MnFe2Co (space group P-6m2), (11-20) surface, 4.9 Å film
functional: PBEsol+DMFT
largest lasting moment of a d shell in the paramagnet: 3.906 μB
largest instantaneous moment of a d shell: 3.995 μB

cubic perovskite BaFeO3
functional: PBEsol+DMFT
largest lasting moment of a d shell in the paramagnet: 3.808 μB
largest instantaneous moment of a d shell: 3.964 μB

Os1 P4 Ru1 (space group P2/m)
functional: PBEsol+DMFT
largest lasting moment of a d shell in the paramagnet: 0.039 μB
largest instantaneous moment of a d shell: 1.369 μB

L12 Fe3Ge, substitutional Bi on the Fe site, x_Bi = 8.33%
functional: PBEsol+DMFT
largest lasting moment of a d shell in the paramagnet: 2.023 μB
largest instantaneous moment of a d shell: 2.459 μB

Ag2V3S6Te (space group P-62m), (10-10) surface, 9.4 Å film
functional: PBEsol+DMFT
largest lasting moment of a d shell in the paramagnet: 0.532 μB
largest instantaneous moment of a d shell: 1.839 μB
mass enhancement of the quasiparticles: 1.493

WC-type molybdenum mononitride, substitutional Sb on the Mo site, x_Sb = 25%
functional: PBEsol+DMFT
largest lasting moment of a d shell in the paramagnet: 0.105 μB
largest instantaneous moment of a d shell: 1.691 μB

Fe6 Si1 (space group R-3m)
functional: PBEsol+DMFT
largest lasting moment of a d shell in the paramagnet: 2.192 μB
largest instantaneous moment of a d shell: 2.533 μB

Cr1 N4 Ti2 Zr1 (space group P4/mmm), substitutional Nb on the Zr site, on 1 of 4 sublattice sites
functional: PBEsol+DMFT
largest lasting moment of a d shell in the paramagnet: 2.531 μB
largest instantaneous moment of a d shell: 2.943 μB

Al2 Ni1 Sr1 (space group R3m)
functional: PBEsol+DMFT
largest lasting moment of a d shell in the paramagnet: 0.042 μB
largest instantaneous moment of a d shell: 0.931 μB

V4AlSe8 (space group F-43m), neutral Se interstitial, 26-atom cell
functional: PBEsol+DMFT
largest lasting moment of a d shell in the paramagnet: 1.662 μB
largest instantaneous moment of a d shell: 2.334 μB

I1 Mo2 S1 Se6 Ta2 (space group Pm), near configuration
functional: PBEsol+DMFT
largest lasting moment of a d shell in the paramagnet: 0.196 μB
largest instantaneous moment of a d shell: 1.783 μB

iron(III) phosphate (space group C222_1)
functional: PBEsol+DMFT
remark: not the ground state
largest lasting moment of a d shell in the paramagnet: 4.706 μB
largest instantaneous moment of a d shell: 4.733 μB

Co2 Fe1 Pt1, (100) film, ca. 7 Å thick, outermost iron exchanged for manganese
functional: PBEsol+DMFT
largest lasting moment of a d shell in the paramagnet: 4.009 μB
largest instantaneous moment of a d shell: 4.094 μB

NaFeP (space group P4/nmm), (101) surface, 9.8 Å film
functional: PBEsol+DMFT
largest lasting moment of a d shell in the paramagnet: 1.355 μB
largest instantaneous moment of a d shell: 2.022 μB
mass enhancement of the quasiparticles: 2.989

manganese monosulfide (space group I-4m2)
functional: PBEsol+DMFT
largest lasting moment of a d shell in the paramagnet: 4.757 μB
largest instantaneous moment of a d shell: 4.782 μB

iron monoboride (space group Cmcm), substitutional Si on the Fe site, on 1 of 12 sublattice sites
functional: PBEsol+DMFT
largest lasting moment of a d shell in the paramagnet: 0.706 μB
largest instantaneous moment of a d shell: 1.786 μB

Ti2VGe2 (space group P4/mbm)
functional: PBEsol+DMFT
largest lasting moment of a d shell in the paramagnet: 0.427 μB
largest instantaneous moment of a d shell: 1.994 μB
mass enhancement of the quasiparticles: 1.342

Mn1 Ni7 Pd3 Pt1 (space group Pmm2)
functional: PBEsol+DMFT
largest lasting moment of a d shell in the paramagnet: 3.765 μB
largest instantaneous moment of a d shell: 3.890 μB

Cs1 Mo1 O3 (space group P2_1/m)
functional: PBEsol+DMFT
largest lasting moment of a d shell in the paramagnet: 0.894 μB
largest instantaneous moment of a d shell: 1.662 μB

Ag1 F8 Ga1 Ni2 (space group Cmmm), neutral F vacancy defect (2-fold site), 24-atom simulation cell
functional: PBEsol+DMFT
largest lasting moment of a d shell in the paramagnet: 1.946 μB
largest instantaneous moment of a d shell: 1.960 μB

Co1 Ga3 Ge2 La3 (space group P-62m), (10-10) facet, slab thickness = 6.2 Å
functional: PBEsol+DMFT
largest lasting moment of a d shell in the paramagnet: 0.323 μB
largest instantaneous moment of a d shell: 1.477 μB
mass enhancement of the quasiparticles: 1.204

C3 Cr2 N5 Ti6 (space group P1), substitutional O on the N site (site 4 of 5), on 1 of 10 sublattice sites
functional: PBEsol+DMFT
largest lasting moment of a d shell in the paramagnet: 1.696 μB
largest instantaneous moment of a d shell: 2.377 μB

L10 NiPt (space group P4/mmm)
functional: PBEsol+DMFT
largest lasting moment of a d shell in the paramagnet: 0.307 μB
largest instantaneous moment of a d shell: 1.062 μB

vanadium diselenide (space group P6_3/mmc)
functional: PBEsol+DMFT
largest lasting moment of a d shell in the paramagnet: 0.606 μB
largest instantaneous moment of a d shell: 1.919 μB
mass enhancement of the quasiparticles: 1.595

cubic perovskite BaMoO3 (space group Pm-3m), Te substituting for Mo, 12.5% Te
functional: PBEsol+DMFT
largest lasting moment of a d shell in the paramagnet: 1.050 μB
largest instantaneous moment of a d shell: 1.952 μB

lithium niobite (space group R3m)
functional: PBEsol+DMFT
largest lasting moment of a d shell in the paramagnet: 0.000 μB
largest instantaneous moment of a d shell: 1.509 μB

C4 Mo1 Nb1 Si2 (space group P3m1), substitutional In on the Mo site, on 1 of 4 sublattice sites
functional: PBEsol+DMFT
largest lasting moment of a d shell in the paramagnet: 0.296 μB
largest instantaneous moment of a d shell: 1.753 μB

Ir4 Sc3 Ti1 (space group P4/mmm)
functional: PBEsol+DMFT
largest lasting moment of a d shell in the paramagnet: 0.116 μB
largest instantaneous moment of a d shell: 1.545 μB

FeAlSi (space group I4mm), Zn substituting for Al, 1 in 9
functional: PBEsol+DMFT
largest lasting moment of a d shell in the paramagnet: 0.632 μB
largest instantaneous moment of a d shell: 1.687 μB

Co1 In1 (space group P6/mmm)
functional: PBEsol+DMFT
largest lasting moment of a d shell in the paramagnet: 0.780 μB
largest instantaneous moment of a d shell: 1.549 μB
mass enhancement of the quasiparticles: 2.373

Ni2 Pt1 (space group C2/m), (010) facet, slab thickness = 3.7 Å
functional: PBEsol+DMFT
largest lasting moment of a d shell in the paramagnet: 0.866 μB
largest instantaneous moment of a d shell: 1.061 μB
mass enhancement of the quasiparticles: 3.939

MgMnSTe (space group Pmc21)
functional: PBEsol+DMFT
largest lasting moment of a d shell in the paramagnet: 4.829 μB
largest instantaneous moment of a d shell: 4.847 μB